DFT results

formula	case	theory	remark	coating thickness t (highest atom of the surface before coating to highest atom of the monolayer, H ignored) [Å]
bare rutile TiO₂(110)	ordered monolayer of the amine C10H6F17N (R-NH2 → RNH2*, R = 1H,1H,2H,2H-perfluorodecyl), 2.61 molecules per nm², 1 per cell	rev-vdW-DF2	this kind of calculation missed its lab check; sensitive to the slab's thickness	10.0
pristine Au(111)	ordered monolayer of the sulfonic acid C8H18O3S (R-SO3H → RSO3* + ½ H2, R = octyl), 3.43 molecules per nm², 1 per cell	rev-vdW-DF2	this kind of calculation missed its lab check; without the herringbone reconstruction	9.6
pristine (10-10) face of AlN	ordered monolayer of the amine C4H11N (R-NH2 → RNH2*, R = butyl), 3.24 molecules per nm², 1 per cell	rev-vdW-DF2	this kind of calculation missed its lab check; protons moved, so the layer isn't quite the equation's product	4.4